First-principles data

ordered Hf₀.₇₅Ti₀.₂₅Se₂ (R-3m, no. 166), fixed Hf₃ZrSe₈ cell by r2SCAN+D3(BJ) → average nearest-neighbor distance 2.626 angstrom, average of the 6 shortest interatomic distances from the Ti site 2.599 angstrom